* non-crystalline In–Ga–Zn oxide with [In]:[Ga]:[Zn] = 2:3:1, O atom (bonded to 2 In and 2 Ga; 3.08 Å from the defect) at an O vacancy holding one H (charge +1; as H on metal; the missing O was bonded to 2 In and 2 Ga; nearest metals In at 2.1 Å, Ga at 2.2 Å, Ga at 2.4 Å, In at 2.5 Å and Zn at 2.9 Å): r²SCAN (remark: such values missed their lab check; a learned potential made the glass) quadrupole coupling C_Q of ¹⁷O 3.35 MHz, field-gradient asymmetry η 0.88
* amorphous In-Ga oxide (In:Ga = 2:1), O atom (bonded to 2 In and 1 Ga; 3.20 Å from the defect) at interstitial H (charge +1; as a hydroxyl; nearest metals In at 2.5 Å, In at 2.6 Å, In at 2.8 Å, Ga at 2.9 Å and In at 3.0 Å): HSE06 on r2SCAN geometries (remark: such values missed their lab check; a learned potential made the glass; includes a lasting rearrangement of the glass) quadrupole coupling C_Q of ¹⁷O 3.67 MHz
* non-crystalline Ga-Zn oxide of metal composition Ga:Zn = 5:1, O atom (bonded to 2 Ga and 2 Zn at 1.88 to 2.09 Å), defect-free, quenched sample 3: r²SCAN (remark: such values missed their lab check; a learned potential made the glass) quadrupole coupling C_Q of ¹⁷O 2.00 MHz, field-gradient asymmetry η 0.69
* non-crystalline In-Zn oxide of metal composition In:Zn = 5:1, O atom (bonded to 1 In and 3 Zn; 3.13 Å from the defect) at an O vacancy holding two H (charge +2; as one H on metal and a hydroxyl; the missing O was bonded to 2 In and 1 Zn; nearest metals Zn at 1.9 Å, In at 2.3 Å, In at 2.5 Å, Zn at 2.7 Å and In at 3.4 Å): r²SCAN (remark: such values missed their lab check; a learned potential made the glass) quadrupole coupling C_Q of ¹⁷O -0.41 MHz, field-gradient asymmetry η 0.88